Computed values

## amorphous InGaZnO$_{4}$ cooled from the melt at 3 K/ps, In atom (neighbours O at 2.10, 2.12, 2.17, 2.21 and 2.41 Å; nearest metal In at 3.18 Å; 2.02 Å from the defect) at an O vacancy (charge +1; the missing O was bonded to 2 In and 1 Zn; nearest metals Zn at 1.9 Å, In at 2.0 Å, In at 2.0 Å, Ga at 3.3 Å and Zn at 3.6 Å)
r2SCAN results
remark: not checked against measurements; a learned potential made the glass; this method's Ga and In couplings were 30 to 70% too small in two measured radicals; the isotropic part lacks core polarization; this form is never the stable one in HSE06
isotropic hyperfine parameter a for In-115: 1299 MHz
A$_{min}$(¹¹⁵In) (hyperfine principal value of smallest magnitude): 1265 MHz
A$_{mid}$(¹¹⁵In) (hyperfine principal value of intermediate magnitude): 1266 MHz
principal value of A(¹¹⁵In) with the largest magnitude: 1366 MHz